Compound; Case; Method; Remark; ETS relative to the gas-phase reactant [eV]
elementary step (CH3)3CNH2* ⟶ CH3C(CH2)(CH3)NH2* + H* on a Ru(0001) surface precovered with trimethylenemethane, C(CH2)3, at 2.9 nm⁻²; 1.02 nm² cell, tmm: trimethylenemethane; RPBE//rev-vdW-DF2; -; 2.93
reaction Mo((CH3)3CN)2(N(CH3)2)2* → Mo((CH3)3CN)2(CH3NCH2)(N(CH3)2)* + H* on Mo(110) precovered with 4.6 CO per nm²; surface cell area 1.75 nm²; rev-vdW-DF2; "this method missed its lab check on clean surfaces' barriers; any barrier to entering the layer is left out"; -4.25
reaction AlH3(N(CH3)3)* → AlH2(N(CH3)3)* + H* on Ir(111) precovered with 1.9 hfac per nm²; 1.61 nm² cell, hfac: hexafluoroacetylacetonate; rev-vdW-DF2; this method missed its lab check on clean surfaces' barriers; -4.74
reaction Rh(MeCp)(chd)* → Rh(MeCp)* + chd* on Rh(100); chd: 1,3-cyclohexadiene; optB88-vdW//rev-vdW-DF2; "the same calculation in rev-vdW-DF2 missed its lab check; the path may rise further; only an estimate, as no saddle converged"; -1.17